DFT results

1. first intermediate in the aqueous cleavage of the Hf-O bond of Hf(OSiH3)2(OH)-OSiH3 (a cluster model of a silicate of Hf) by HF, 3 further explicit waters, etchant at 1 mol/L, a path on which the metal first binds the new group; at this point: with the bond whole and a new group other than water on the metal: B3LYP-D4/C-PCM Hf-O bond distance (bond to the leaving group) 2.075 Å, new Hf–F bond length 2.014 Å, angle θ between the newly formed bond and the bond to the leaving group (LG) 163 °
2. PbZrO3 (lead zirconate) (Pbam), cobalt interstitial, in the growth that favours it most, with chemical potentials relative to the elements of 0 eV for Co: r²SCAN with HSE06 band edges (remark: a lower state may be missing; an unsure finite-size correction; not checked against measurements) defect formation energy at the valence band maximum (q = +5) -5.15 eV
3. Mo(110), with half a layer of O in threefold hollows (2×1), N atom (in C2H6N; bonded to 2 C, and to 2 Mo of the surface) of reacted HfCp(NMe2)3 (split into C9H17HfN2 (on Mo and O) and C2H6N (on Mo)), coverage 0.89 per nm²: RPBE ΔSCF on r²SCAN+rVV10 geometries (remark: not checked against measurements; other products may be lower) core-level N 1s binding-energy shift (relative to N bonded to 2 C and Hf in gaseous HfCp(NMe2)3, a mean over 3 such atoms, after adding the adsorbate-free surface's work function) 0.48 eV
4. zero-bias junction of FE HfO2(001) (Pca2_1) with Ti-terminated TiN(111) on both sides, 8 cation planes thick, rock-salt TiN strained to fit the film, abrupt single-domain model, polarization counted from cubic fluorite, with 1/2 O added and 1/2 H added for each outermost cation at its top interface, polarized away from the top interface: r²SCAN+rVV10 (remark: the same calculation in HSE06 missed its lab check) n-type Schottky barrier with polarisation pointing away from the interface 1.10 eV, Φ_n (P pointing toward the interface) 1.26 eV, E_F − E_V at the interface that the polarisation points away from 3.87 eV, Schottky barrier for holes Φ_Bp (P toward the contact) 3.72 eV
5. hydrolytic cleavage of the Si-O linkage of Si(CF3)(OH)2-OSiH3 by H3O⁺(aq) (cluster model, low-k film or silane monolayer), 3 further explicit waters, etchant at 1 mol/L, associative path: ωB97M-V/C-PCM//B3LYP-D4 (remark: this method missed its lab check; probably too high, as the hydronium must stay beside the bond) Gibbs free energy of the product complex relative to the separated reactants at 25 °C 63.9 kJ/mol
6. bare TiN(100) surface, surface Ti atom (bonded to H and 5 N, and to Si of the adsorbate; 0.1 Å below the adsorbate-free surface's top heavy atom) beside intact adsorbed SiH3, coverage 0.86 per nm²: r²SCAN on r²SCAN+rVV10 geometries ground-state q_Bader(Ti) 1.83 e, Bader charge on Ti in the core-hole state, including the charge of the hole 1.46 e
7. beta-Ga2O3 (C2/m), vacancy of Ga next to interstitial H, on the Ga site with 4 O neighbours at a mean 1.84 Å, net spin 2 μB at charge +2 and 1 μB at charge +1: DFT (r2SCAN) (remark: the same atoms are lower as another defect; one vibration describes it poorly; the host also self-traps holes; from an extrapolated curve; such barriers missed their lab check, and real ones can be far lower) classical h⁺ capture barrier (CCD curve crossing, q_initial = +1) 0.29 eV, nonradiative hole capture barrier in the Marcus approximation, charge state +1 before capture 0.32 eV
8. N absorbed interstitially just under the Al-terminated NiAl(100) surface, 1.5 N atoms/nm², most stable site 2.15 to 4.3 Å deep: RPBE on rescaled rev-vdW-DF2 geometries (remark: the same calculation in rev-vdW-DF2 missed its lab check on pure metals; the clean slab may be magnetic) formation energy of absorbed N from gas-phase NH3 with 3/2 H2(g) as by-product (negative means exothermic) 2.61 eV